DFT results

tetragonal Sr2HgSnTe4 (space group P4/mmm); HSE06; magnetization M 0.00 μB per atom
orthorhombic CuAl3Te5 (space group C2221); r2SCAN+rVV10; density 4.92 g/cm^3; decomposition energy (negative if stable) 7 meV per atom; cohesive energy per atom 3.56 eV/atom